DFT results

At the PBEsol+SOC level, Re substituting for Ru in Na4RuH6 (R-3c) (1 in 4) (remark: doubtful) shows a net spin moment of the cell of 0.476 μB, a largest spin moment on one atom of 0.370 μB and a largest orbital moment on one atom, in size of 0.502 μB.
According to r²SCAN, a neutral N vacancy (site 4 of 8) in SnSi5N8 (Pm) (28-atom cell) has a net spin moment of the cell of 1 μB and a largest spin moment on one atom of 0.203 μB.
According to PBEsol, a zirconium substitutional on yttrium in monoclinic YHOS (P2_1/m) (1 in 8) (remark: doubtful: the moment doesn't fit the electron count, so bands are partly filled on this k-mesh) has a net spin moment of the cell of 0.501 μB and a largest spin moment on one atom of 0.181 μB.
According to PBEsol, a neutral In vacancy in Ca3InN3 (P63/m) (28-atom cell) has a net spin moment of the cell of 2.985 μB and a largest spin moment on one atom of 0.685 μB.
According to HSE06, a phosphorus substitutional on selenium (site 2 of 2) in orthorhombic Hg4SSe3 (Pmn2_1) (1 in 12) (remark: doubtful) has a net spin moment of the cell of 1 μB.
According to r²SCAN, a ruthenium substitutional on yttrium in B1 YN (25% Ru) has a net spin moment of the cell of 1 μB and a largest spin moment on one atom of 0.633 μB.
According to r²SCAN, Te substituting for Al in chalcopyrite CuAlSe2 (I-42d) (1 in 8) (remark: doubtful) has a net spin moment of the cell of 0.333 μB and a largest spin moment on one atom of 0.076 μB.
At the optB86b-vdW level, a neutral Ti-on-Na antisite in Na2TiF6 (P-31m) (27-atom cell) shows a net spin moment of the cell of 3 μB and a largest spin moment on one atom of 1.060 μB.